Computed values

1. non-crystalline SiBCN with 8 atom % H (represented by Si28B24N54C8H10), reaction B-C + HBr → B-Br + H-C of one molecule with one B-C bond, attack on B (linked to 2 N, 1 C) with C leaving (linked to 3 B, 1 Si, at 103°/113°/117° to the breaking bond), for one representative linkage of 1.65 Å: r2SCAN+rVV10 (remark: this method missed its lab check on reaction energies; the glass is a bond-switching model; this glass's gap and easiest reactions may be those of defects; the molecule splits at another bond first) ΔrG at 25 °C and gas partial pressures of 1 bar each -0.26 eV, ΔrG at 400 °C and gas partial pressures of 1 bar each 0.33 eV, ΔrG at 900 °C and gas partial pressures of 1 bar each 1.10 eV
2. amorphous-phase LaAlO3, reaction Al-O + HF → Al-F + H-O of one molecule with one Al-O bond, at one 1.78 Å bond of the attacked AlO4 unit, selected for low transition-state energy, the leaving O bound to 3 Al and 1 La at 91°, 92° and 175° from the bond: r2SCAN+rVV10 (remark: this method missed its lab check on reaction energies; a learned potential made the glass; other bonds change too; the search is unsure in glasses with a metal; the molecule falls apart with no barrier; the attacked bond doesn't fully break) ΔrG at 25 °C and gas partial pressures of 1 bar each -1.13 eV, ΔrG at 400 °C and gas partial pressures of 1 bar each -0.54 eV, ΔrG at 900 °C and gas partial pressures of 1 bar each 0.21 eV
3. amorphous-phase As2Se3, reaction As-Se + HF → As-F + H-Se of one molecule with one As-Se bond, one site chosen for a low-lying TS, d(As–Se) = 2.49 Å, ∠As–Se–As = 90°, 3 Se on the attacked As, 2 As on the leaving Se: r2SCAN+rVV10 (remark: this method missed its lab check on reaction energies; a learned potential made the glass) ΔrG at 25 °C and gas partial pressures of 1 bar each 0.70 eV, ΔrG at 400 °C and gas partial pressures of 1 bar each 1.21 eV, ΔrG at 900 °C and gas partial pressures of 1 bar each 1.86 eV
4. amorphous-phase Si4O5N2, reaction Si-N + HBr → Si-Br + H-N of one molecule with one Si-N bond, one representative 1.73 Å bond, attacked Si coordinated by 3 O and 1 N, leaving N by 3 Si at 111° and 117° to that bond: r2SCAN+rVV10 (remark: this method missed its lab check on reaction energies; a learned potential made the glass; the attacked bond doesn't fully break) ΔrG at 25 °C and gas partial pressures of 1 bar each 2.45 eV, ΔrG at 400 °C and gas partial pressures of 1 bar each 3.06 eV, ΔrG at 900 °C and gas partial pressures of 1 bar each 3.84 eV
5. amorphous-phase La2Si2O7, reaction Si-O + HF → Si-F + H-O of one molecule with one Si-O bond, for a representative 1.6 Å bond between the Si under attack (bound to 4 O) and the leaving-group O (bound to 1 Si and 2 La, at 124° and 134° to the bond): r2SCAN+rVV10 (remark: this method missed its lab check on reaction energies; a learned potential made the glass; other bonds change too; the search is unsure in glasses with a metal; the molecule splits at another bond first) ΔrG at 25 °C and gas partial pressures of 1 bar each 0.05 eV, ΔrG at 400 °C and gas partial pressures of 1 bar each 0.62 eV, ΔrG at 900 °C and gas partial pressures of 1 bar each 1.35 eV
6. amorphous-phase GeSe2, reaction Ge-Se + NH3 → Ge-NH2 + H-Se of one molecule with one Ge-Se bond, representative scissile bond of 2.38 Å, attacked Ge center 4-fold coordinated by Se, departing Se 2-fold by Ge with a bond angle of 80°: r2SCAN+rVV10 (remark: this method missed its lab check on reaction energies; a learned potential made the glass) ΔrG at 25 °C and gas partial pressures of 1 bar each 1.21 eV, ΔrG at 400 °C and gas partial pressures of 1 bar each 1.78 eV, ΔrG at 900 °C and gas partial pressures of 1 bar each 2.47 eV
7. amorphous-phase GeO2, reaction Ge-O + HBr → Ge-Br + H-O of one molecule with one Ge-O bond, representative scissile bond of 1.74 Å, attacked Ge center 4-fold coordinated by O, departing O 2-fold by Ge with a bond angle of 127°: r2SCAN+rVV10 (remark: this method missed its lab check on reaction energies; a learned potential made the glass; the attacked bond doesn't fully break) ΔrG at 25 °C and gas partial pressures of 1 bar each 0.85 eV, ΔrG at 400 °C and gas partial pressures of 1 bar each 1.44 eV, ΔrG at 900 °C and gas partial pressures of 1 bar each 2.19 eV
8. amorphous-phase SrTiO3, reaction Sr-O + H2 → Sr-H + H-O of one molecule with one Sr-O bond, a 2.47-Å bond chosen so that the product is low in energy, with 8 O on the attacked Sr and 1 Ti plus 2 Sr on the leaving O at 102° and 117° to the bond: r2SCAN+rVV10 (remark: this method missed its lab check on reaction energies; a learned potential made the glass; other bonds change too; the search is unsure in glasses with a metal; reducing the cations instead may be far more favourable; the attacked bond doesn't fully break) ΔrG at 25 °C and gas partial pressures of 1 bar each 0.61 eV, ΔrG at 400 °C and gas partial pressures of 1 bar each 1.10 eV, ΔrG at 900 °C and gas partial pressures of 1 bar each 1.75 eV
9. amorphous silicon oxycarbide with 9% C and no H (modelled as Si42C10O64), reaction Si-C + HBr → Si-Br + H-C of one molecule with one Si-C bond, at one 1.89 Å bond picked as typical, with the attacked Si bonded to 2 O and 2 C, and the leaving C to 4 Si at angles of 82°, 112° and 120° to the bond: r2SCAN+rVV10 (remark: this method missed its lab check on reaction energies; the glass is a bond-switching model) ΔrG at 25 °C and gas partial pressures of 1 bar each 1.93 eV, ΔrG at 400 °C and gas partial pressures of 1 bar each 2.54 eV, ΔrG at 900 °C and gas partial pressures of 1 bar each 3.34 eV
10. amorphous CaMgSi2O6, reaction Mg-O + NH3 → Mg-NH2 + H-O of one molecule with one Mg-O bond, at one 1.97 Å bond picked for a low product, with the attacked Mg bonded to 4 O, and the leaving O to 1 Si and 2 Mg at angles of 112° and 125° to the bond: r2SCAN+rVV10 (remark: this method missed its lab check on reaction energies; a learned potential made the glass; other bonds change too; the search is unsure in glasses with a metal; the attacked bond doesn't fully break) ΔrG at 25 °C and gas partial pressures of 1 bar each 0.74 eV, ΔrG at 400 °C and gas partial pressures of 1 bar each 1.36 eV, ΔrG at 900 °C and gas partial pressures of 1 bar each 2.15 eV
11. hydrogenated amorphous silicon carbide (SiC:H) with 42% H (modelled as Si40C44H60), reaction Si-C + CH3OH → Si-OCH3 + H-C of one molecule with one Si-C bond, at one 1.89 Å bond picked for a low product, with the attacked Si bonded to 4 C, and the leaving C to 1 H and 3 Si at angles of 84°, 113° and 116° to the bond: r2SCAN+rVV10 (remark: this method missed its lab check on reaction energies; the glass is a bond-switching model) ΔrG at 25 °C and gas partial pressures of 1 bar each -1.09 eV, ΔrG at 400 °C and gas partial pressures of 1 bar each -0.37 eV, ΔrG at 900 °C and gas partial pressures of 1 bar each 0.54 eV
12. amorphous-phase InGaZnO4, reaction In-O + NH3 → In-NH2 + H-O of one molecule with one In-O bond, representative site with a 2.13 Å In–O bond, target In bound to 5 O, leaving O bound to 1 Ga, 2 Zn and 1 In inclined at 110°, 114° and 116° to the bond: r2SCAN+rVV10 (remark: this method missed its lab check on reaction energies; a learned potential made the glass; other bonds change too; the search is unsure in glasses with a metal) ΔrG at 25 °C and gas partial pressures of 1 bar each 2.09 eV, ΔrG at 400 °C and gas partial pressures of 1 bar each 2.74 eV, ΔrG at 900 °C and gas partial pressures of 1 bar each 3.56 eV
13. carbon-bridged OSG (SiCOH) with bridging CH2:O = 1:3 (model Si32C16O48H32), reaction Si-C + CH3OH → Si-OCH3 + H-C of one molecule with one Si-C bond, single site chosen for a low-energy transition state: bond length 1.86 Å, Si under attack with 3 O and 1 C neighbors, departing C with 2 H and 2 Si neighbors and angles to the bond of 110°, 110° and 112°: r2SCAN+rVV10 (remark: this method missed its lab check on reaction energies; the glass is a bond-switching model) ΔrG at 25 °C and gas partial pressures of 1 bar each -0.33 eV, ΔrG at 400 °C and gas partial pressures of 1 bar each 0.31 eV, ΔrG at 900 °C and gas partial pressures of 1 bar each 1.12 eV
14. amorphous La2O3, reaction La-O + HBr → La-Br + H-O of one molecule with one La-O bond, at one 2.46 Å bond picked as typical, with the attacked La bonded to 7 O, and the leaving O to 4 La at angles of 104°, 106° and 135° to the bond: r2SCAN+rVV10 (remark: this method missed its lab check on reaction energies; a learned potential made the glass; other bonds change too; the search is unsure in glasses with a metal; the molecule falls apart with no barrier; the attacked bond doesn't fully break; includes a lasting rearrangement of the glass) ΔrG at 25 °C and gas partial pressures of 1 bar each -0.63 eV, ΔrG at 400 °C and gas partial pressures of 1 bar each -0.05 eV, ΔrG at 900 °C and gas partial pressures of 1 bar each 0.69 eV
15. amorphous sp²-bonded BN, reaction B-N + HBr → B-Br + H-N of one molecule with one B-N bond, at one 1.45 Å bond picked for a low transition state, with the attacked B bonded to 3 N, and the leaving N to 3 B at angles of 112° and 115° to the bond: r2SCAN+rVV10 (remark: this method missed its lab check on reaction energies; the glass is a bond-switching model; the molecule splits at another bond first; the attacked bond doesn't fully break) ΔrG at 25 °C and gas partial pressures of 1 bar each -0.32 eV, ΔrG at 400 °C and gas partial pressures of 1 bar each 0.29 eV, ΔrG at 900 °C and gas partial pressures of 1 bar each 1.07 eV
16. amorphous-phase ZrO2, reaction Zr-O + CH3OH → Zr-OCH3 + H-O of one molecule with one Zr-O bond, d(Zr–O) = 2.18 Å, bond selected for a low-lying product, attacked Zr 6-fold coordinated by O, leaving O 4-fold coordinated by Zr, angles 100°, 103°, 106° to the bond: r2SCAN+rVV10 (remark: this method missed its lab check on reaction energies; a learned potential made the glass; other bonds change too; the search is unsure in glasses with a metal; the attacked bond doesn't fully break) ΔrG at 25 °C and gas partial pressures of 1 bar each 0.27 eV, ΔrG at 400 °C and gas partial pressures of 1 bar each 1.04 eV, ΔrG at 900 °C and gas partial pressures of 1 bar each 2.03 eV
17. amorphous-phase Zn2SiO4, reaction Zn-O + H2 → Zn-H + H-O of one molecule with one Zn-O bond, single typical site, bond length 2.07 Å, first shell of target Zn: 5 O, of leaving O: 1 Si and 3 Zn, angles to the bond at O: 96°, 117°, 121°: r2SCAN+rVV10 (remark: this method missed its lab check on reaction energies; a learned potential made the glass; other bonds change too; the search is unsure in glasses with a metal; reducing the cations instead may be far more favourable) ΔrG at 25 °C and gas partial pressures of 1 bar each 2.01 eV, ΔrG at 400 °C and gas partial pressures of 1 bar each 2.50 eV, ΔrG at 900 °C and gas partial pressures of 1 bar each 3.15 eV
18. amorphous-phase MgAl2O4, reaction Al-O + HF → Al-F + H-O of one molecule with one Al-O bond, single site picked for low TS energy, d(Al–O) = 1.84 Å, attacked Al coordination 5 O, leaving O coordination 2 Al + 1 Mg, angles to the bond at that O = 94°, 141°: r2SCAN+rVV10 (remark: this method missed its lab check on reaction energies; a learned potential made the glass; other bonds change too; the search is unsure in glasses with a metal; the attacked bond doesn't fully break) ΔrG at 25 °C and gas partial pressures of 1 bar each -0.89 eV, ΔrG at 400 °C and gas partial pressures of 1 bar each -0.32 eV, ΔrG at 900 °C and gas partial pressures of 1 bar each 0.42 eV
19. hydrogenated amorphous silicon carbonitride (a-SiCN:H, 21 at.% H, Si46N32C26H28 cell), reaction Si-N + HCl → Si-Cl + H-N of one molecule with one Si-N bond, one typical site, d(Si–N) = 1.73 Å, ∠Si–N–Si = 123° and 126° to this bond, attacked Si coordination 1 H + 2 N + 1 C, leaving N coordination 3 Si: r2SCAN+rVV10 (remark: this method missed its lab check on reaction energies; the glass is a bond-switching model; other bonds change too; this glass's gap and easiest reactions may be those of defects; the molecule splits at another bond first; the attacked bond doesn't fully break) ΔrG at 25 °C and gas partial pressures of 1 bar each 2.95 eV, ΔrG at 400 °C and gas partial pressures of 1 bar each 3.59 eV, ΔrG at 900 °C and gas partial pressures of 1 bar each 4.43 eV
20. H12Si108 model of a-Si:H with 10% H, reaction Si-H + CH3OH → Si-OCH3 + H2 of one molecule with one Si-H bond, at a 1.5 Å bond chosen as representative, where the Si under attack has one H neighbor at 1.50 Å and three Si at 2.38, 2.39 and 2.41 Å, and the leaving H is bound to 1 Si: r2SCAN+rVV10 (remark: this method missed its lab check on reaction energies; a learned potential made the glass; some cells of the glass have a lower form) ΔrG at 25 °C and gas partial pressures of 1 bar each, with the by-product released as a gas 0.19 eV, ΔrG at 400 °C and gas partial pressures of 1 bar each, with the by-product released as a gas 0.43 eV, ΔrG at 900 °C and gas partial pressures of 1 bar each, with the by-product released as a gas 0.69 eV
21. Si30B8O72 model of borosilicate glass with four B for every 15 Si, reaction B-O + HCl → B-Cl + H-O of one molecule with one B-O bond, for one 1.37 Å B–O bond chosen for a low-energy transition state, attacked B bonded to 3 O, leaving O bonded to 1 B and 1 Si with a bond angle of 130°: r2SCAN+rVV10 (remark: this method missed its lab check on reaction energies; the glass is a bond-switching model; the attacked bond doesn't fully break) ΔrG at 25 °C and gas partial pressures of 1 bar each 0.64 eV, ΔrG at 400 °C and gas partial pressures of 1 bar each 1.19 eV, ΔrG at 900 °C and gas partial pressures of 1 bar each 1.88 eV
22. amorphous-phase TiSi2O6, reaction Si-O + H2O → Si-OH + H-O of one molecule with one Si-O bond, representative scissile bond of 1.61 Å, attacked Si center 4-fold coordinated by O, departing O 2-fold by Si with a bond angle of 155°: r2SCAN+rVV10 (remark: this method missed its lab check on reaction energies; a learned potential made the glass; other bonds change too; the search is unsure in glasses with a metal) ΔrG at 25 °C and gas partial pressures of 1 bar each 0.37 eV, ΔrG at 400 °C and gas partial pressures of 1 bar each 1.00 eV, ΔrG at 900 °C and gas partial pressures of 1 bar each 1.79 eV
23. borophosphosilicate glass (BPSG) with 3 B and 2 P atoms per 14 Si atoms (Si28B6P4O75 cell), reaction B-O + H2S → B-SH + H-O of one molecule with one B-O bond, for one 1.37 Å B–O bond chosen for a low-energy transition state, attacked B bonded to 3 O, leaving O bonded to 1 B and 1 Si with a bond angle of 127°: r2SCAN+rVV10 (remark: this method missed its lab check on reaction energies; the glass is a bond-switching model) ΔrG at 25 °C and gas partial pressures of 1 bar each 0.96 eV, ΔrG at 400 °C and gas partial pressures of 1 bar each 1.56 eV, ΔrG at 900 °C and gas partial pressures of 1 bar each 2.32 eV